With r²SCAN, we obtain for an interstitial Si atom (Si(i)) in ZrTa2C in Cmmm, No. 65 (remark: with one C atom pushed out of its site, with the framework broken) a Si–host binding energy for a single guest atom of -1.71 eV.